formula  case  method  average two-dimensional elastic modulus E2D [N/m]
As2Se3 (arsenic triselenide)  ultrathin sheet  DFT-PBE  38.42
In2TeSe  sheet  PBEsol+D3(BJ)  48.68
WMoS3Se  ultrathin sheet  DFT-r2SCAN  132.5
TiS3 (titanium trisulfide)  ultrathin sheet  DFT-PBE  86.33
GeSSe  ultrathin sheet  DFT-PBEsol  52.74
As (arsenic)  ultrathin sheet  PET-OMat-S (machine-learned potential)  34.76
Bi2Se3 (bismuth selenide)  ultrathin sheet  DFT-PBE  60.40
GeS (germanium monosulfide)  ultrathin sheet  PET-OMat-S (machine-learned potential)  22.09
PbSe (lead selenide)  ultrathin sheet  DFT-PBEsol  20.04
YCl3 (yttrium chloride)  ultrathin sheet  MACE-MPA-0 (machine-learned potential)  12.99
Ga2SeS  ultrathin sheet  DFT-PBE  70.49
PbSb2Te4  ultrathin sheet  DFT-PBEsol  76.56